Simulation summary

Task: estimate the r²SCAN result for trigonal Ta2Nb3VN6 (P3m1) (P3m1-ordered, unlike-pair fraction 0%).
Answer: volume 10.5 A^3/atom

Task: estimate the PET-OMat-S (machine-learned potential) result for monoclinic Pd2Pt6GeSi7 (Pm).
Answer: volume 15.5 A^3/atom